| Crystal | Case | Functional | Remark | Potential energy relative to the slab at rest and the projectile at infinity [eV] |
|---|---|---|---|---|
| Si(100)-(2×1) surface with all dimers doubly occupied by F (one per dimer atom) | one impact of a neutral 25 eV Kr atom, polar angle 0°, aim 0.1 Å from highest Si, trajectory clearing F at 1.5 Å above the top by 0.59 Å and Si at the top by 0.10 Å, T_slab = 0 K, at F_max on the projectile | PBEsol on r2SCAN geometries | not checked against measurements; one trajectory, not a mean | 5.35 |
| fluorinated monoclinic HfO2(-111), with 18.3 F per nm² | one impact of a neutral 75 eV Ar atom, incident along the normal, on a line that passes 1.14 Å from F 1.0 Å above the top and 1.30 Å from Hf 0.5 Å below the top, slab at 0 K, at the moment of the greatest force on the projectile | DFT-r2SCAN | not checked against measurements; one trajectory, not a mean | 25.40 |